First-principles data

Formula; Symmetry; Functional; Calculated VBM–CBM gap [eV]
BaCo2AsPO8; R3; PBE; 0.00
rubidium indium sulfide (RbInS2); I-42d, tetragonal; GW (G0W0 from PBE); 3.19